DFT results

At the r2SCAN+rVV10 level, antipolar Pbca-ZrO₂ with 6.25% of the host cations replaced by nickel and 3.12% of the oxygen sites left vacant to compensate (stress-free, Zr₃₀Ni₂O₆₂ SQS supercell, one configuration) shows an effective coordination number of Ni of 4.9, a mean bond length of Ni of 2.062 Å, an effective coordination number of Zr of 6.7, a mean bond length of Zr of 2.141 Å, an effective coordination number of O of 3.4 and a mean bond length of O of 2.136 Å.
At the r2SCAN+rVV10 level, Hf₀.₅Zr₀.₅O₂ in the tetragonal P42/nmc structure with Ni replacing 6.25% of the cations, charge-balanced by vacancies on 3.12% of the O sites (stress-free, Hf₁₅Zr₁₅Ni₂O₆₂ SQS supercell, one configuration) shows an effective coordination number of Ni of 4.9, a mean bond length of Ni of 2.037 Å, an effective coordination number of Hf of 6.5, a mean bond length of Hf of 2.125 Å, an effective coordination number of Zr of 6.8 and a mean bond length of Zr of 2.156 Å.